clean (110) surface of tungsten, full inhibitor layer of CF3COOH (bound by CF3COOH → C2OF3* + O* + ½ H2), inhibitor coverage 3.4 nm⁻² (molecules), 1.48 nm² cell
functional: RPBE//r2SCAN+rVV10
remark: r2SCAN+rVV10 missed its lab check on layers' densities and losses; the first product reacted further
mean reaction energy per molecule: -2.24 eV
reaction energy of putting back the most weakly held molecule: -1.54 eV

OH-terminated amorphous SiO2 (4.1 OH nm⁻²), full inhibitor layer of butyl(dimethylamino)dimethylsilane (bound by SiMe2(nBu)(NMe2) + H* → SiC6H15* + C2H7N), inhibitor coverage 2.1 nm⁻² (molecules), 1.45 nm² cell
functional: optB88-vdW//r2SCAN+rVV10
remark: r2SCAN+rVV10 missed its lab check on layers' densities and losses; one patch of a glass that a learned potential made; the slab has a lower form
mean reaction energy per molecule: -1.41 eV
reaction energy of putting back the most weakly held molecule: -1.56 eV

clean (111) surface of copper, full inhibitor layer of N,N-dimethylaniline (bound by PhNMe2 → C8H10N* + ½ H2), inhibitor coverage 2.0 nm⁻² (molecules), 1.48 nm² cell
functional: rev-vdW-DF2//r2SCAN+rVV10
remark: r2SCAN+rVV10 missed its lab check on layers' densities and losses; the full layer is unfavourable at 200 °C and 100 Pa; this layer may not form
mean reaction energy per molecule: -0.06 eV
reaction energy of putting back the most weakly held molecule: -0.12 eV

OH-terminated amorphous Al2O3 (7.2 OH nm⁻²), full inhibitor layer of 1-octanethiol (bound by OctSH + OH* → C8H17S* + H2O), inhibitor coverage 4.5 nm⁻² (molecules), 1.11 nm² cell
functional: rev-vdW-DF2//r2SCAN+rVV10
remark: r2SCAN+rVV10 missed its lab check on layers' densities and losses; one patch of a glass that a learned potential made; the full layer is unfavourable at 200 °C and 100 Pa; the slab has a lower form
mean reaction energy per molecule: -0.09 eV
reaction energy of putting back the most weakly held molecule: 0.34 eV

clean (110) surface of molybdenum, full inhibitor layer of hexanethiol (bound by HexSH → C6H13* + S* + ½ H2), inhibitor coverage 2.6 nm⁻² (molecules), 1.54 nm² cell
functional: optB88-vdW//r2SCAN+rVV10
remark: r2SCAN+rVV10 missed its lab check on layers' densities and losses; the first product reacted further; this form may be reached only by further steps
mean reaction energy per molecule: -4.19 eV
reaction energy of putting back the most weakly held molecule: -4.05 eV

amorphous HfO2 with 6.7 OH per nm², full inhibitor layer of diethyl sulfide (bound by Et2S → Et2S*), 1.19 nm² cell, 2.5 molecules per nm²
functional: HSE06-D3(BJ)//r2SCAN+rVV10
remark: r2SCAN+rVV10 missed its lab check on layers' densities and losses; one patch of a glass that a learned potential made; this layer may not form
mean reaction energy per molecule: -1.00 eV
reaction energy of putting back the most weakly held molecule: -0.86 eV

bare Ru(0001), full inhibitor layer of acetic acid (bound by AcOH → C2H3O2* + ½ H2), 1.57 nm² cell, 7.6 molecules per nm²
functional: rev-vdW-DF2//r2SCAN+rVV10
remark: r2SCAN+rVV10 missed its lab check on layers' densities and losses
mean reaction energy per molecule: -1.41 eV
reaction energy of putting back the most weakly held molecule: -1.07 eV

pristine TiN(100), full inhibitor layer of diethyl sulfide (bound by Et2S → C2H5S* + C2H5*), inhibitor coverage 2.2 nm⁻² (molecules), 1.78 nm² cell
functional: RPBE//r2SCAN+rVV10
remark: r2SCAN+rVV10 missed its lab check on layers' densities and losses
mean reaction energy per molecule: 0.30 eV
reaction energy of putting back the most weakly held molecule: 0.80 eV

amorphous Si3N4 with 4.3×10¹⁴ cm⁻² NH2 and 4.3×10¹⁴ cm⁻² NH, full inhibitor layer of ethanethiol (bound by EtSH + NH2* → C2H5S* + NH3), inhibitor coverage 3.4 nm⁻² (molecules), 1.16 nm² cell
functional: rev-vdW-DF2//r2SCAN+rVV10
remark: r2SCAN+rVV10 missed its lab check on layers' densities and losses; one patch of a glass that a learned potential made; the slab has a lower form; this layer may not form
mean reaction energy per molecule: -0.22 eV
reaction energy of putting back the most weakly held molecule: -0.16 eV